GGA-PBE predicts that a two-dimensional (2D) nanosheet of 1T-TaS$_2$ (thickness of 3 layers) has a DOS near E$_F$ (about ±0.2 eV) of 0.482 states/eV per atom.
GGA-PBE predicts that Ru$_2$HgSi (P4/mmm, #123) has a DOS near E$_F$ (about ±0.2 eV) of 1.066 states/eV per atom, a mean Fermi velocity ⟨v$_F$⟩ of 3.169 10⁵ m/s, a modulus of rigidity (Hill average) of 82.56 GPa, a Hill-averaged Young's modulus of 216.5 GPa, an elastic stiffness c11 of 310.5 GPa and an elastic stiffness c12 of 141.3 GPa.
GGA-PBE predicts that a (001) surface slab of PdAl (around 7 angstroms thick, outermost aluminum swapped out for platinum) has a DOS near E$_F$ (about ±0.2 eV) of 0.431 states/eV per atom.
GGA-PBE predicts that B2 YRh(110) (19.1 Å thick layer) has a DOS near E$_F$ (about ±0.2 eV) of 0.613 states/eV per atom.
r²SCAN gives CoNiSi$_2$(100) (P2$_1$, #4) (4.4 Å thick layer) a DOS near E$_F$ (about ±0.2 eV) of 0.543 states/eV per atom.
GGA-PBEsol predicts that the (111) surface of AuCu3-type YIn3 (Pm-3m) (10.5 Å film) (remark: doubtful) has a DOS near E$_F$ (about ±0.2 eV) of 0.509 states/eV per atom.
GGA-PBEsol gives VCo3 (I4/mmm) a DOS near E$_F$ (about ±0.2 eV) of 1.131 states/eV per atom, a mean Fermi velocity ⟨v$_F$⟩ of 2.364 10⁵ m/s, a spin polarization around the Fermi energy of -25.76 % and a maximum spin magnetic moment on a single atom of 0.998 Bohr magnetons.
GGA-PBE predicts that Ca$_2$N(11$\bar{2}$0) (R$\bar{3}$m, #166) (3.6 Å thick layer) has a DOS near E$_F$ (about ±0.2 eV) of 0.398 states/eV per atom.
GGA-PBEsol predicts that SnGe (R-3m) (remark: doubtful) has a DOS near E$_F$ (about ±0.2 eV) of 0.046 states/eV per atom.
GGA-PBE gives RuNiSi$_4$(101) (P4/mmm, #123) (9.6 Å thick layer) a DOS near E$_F$ (about ±0.2 eV) of 0.496 states/eV per atom.
GGA-PBE gives ThCr2Si2-type BaFe$_2$As$_2$(100) (7.9 Å thick layer) (remark: doubtful) a DOS near E$_F$ (about ±0.2 eV) of 1.017 states/eV per atom.
GGA-PBEsol gives the (11-20) surface of Au3AgIn (P3m1) (4.6 Å film) a DOS near E$_F$ (about ±0.2 eV) of 0.293 states/eV per atom.